Simulation summary

Within r2SCAN meta-GGA, the (100) face of orthorhombic Ga3Cu2Na [#63] is found to have a r2SCAN molecular adsorption energy of NH3 of -0.53 eV.